First-principles data

When C4GeSi3Sn2 (Cm) (under biaxial strain of +1% in the (001) plane) is calculated with DFT (r2SCAN) (remark: doubtful: the k-mesh, or the interpolation on it, may be too coarse), the shortest distance from Ge to its first shell of neighbours is 2.265 Å and the longest distance from Ge to its first shell of neighbours is 2.366 Å.